Calculated properties

crystal  space group  system  theory  result
PPbF7  #2  -  HSE  calculated minimum direct band gap 7.220 eV
Zn2Sb2O7  #12  +2.4% uniaxial strain along [001], other dimensions held  HSE  calculated minimum direct band gap 3.455 eV; elastic strain energy 1.866 meV atom⁻¹; applied uniaxial stress (σ > 0 for tension) 1.978 GPa
Ca2BiNbO6  #12  -3% uniaxial strain along [010], other dimensions held  DD-r²SCANH  calculated minimum direct band gap 3.474 eV
Cs3MoO3Br3  #146  -  HSE  calculated minimum direct band gap 3.974 eV; directionally averaged hole effective mass (harmonic mean) 1.623 m0
MnAlSi  Pnma  -  GGA-PBEsol  calculated minimum direct band gap 0.742 eV
ScAgP2Se6  #163  -  HSE06+D3(BJ)  calculated minimum direct band gap 2.491 eV
Ni3ZnO7  #148  -1% biaxial strain in the (0001) plane  GGA-PBEsol  calculated minimum direct band gap 0.856 eV
Al6N2P3As  #156  at 4 GPa  HSE  calculated minimum direct band gap 0.232 eV